LDA run on Ga2AlAsP4 in #38 (remark: doubtful: it includes the strain energy of another functional's geometry) finished: ΔEf = -0.2 eV per atom
PBEsol run on BAl2P2Sb in P3m1 finished: ΔEf = -0.2 eV per atom
HISS+SOC run on LaPdSi (lanthanum palladium silicide) in #187, -1.2% uniaxial deformation along [1-100] finished: computed band-gap energy = 0.0 eV
PBEsol run on VZrCN in P4/nmm finished: lowest zone-center optical phonon frequency (negative if imaginary) = 140.9 cm⁻¹